Computed values

[r²SCAN] amorphous In-Ga mixed oxide with a molar In-to-Ga ratio of 2:1, In atom (bonded to 5 O at 2.07 to 2.24 Å), non-defective cell, melt-quench realization 4 (remark: such values missed their lab check, which had only other elements; a learned potential made the glass): indium-115 quadrupolar coupling C_Q = 278 MHz, asymmetry parameter η of the electric field gradient tensor = 0.27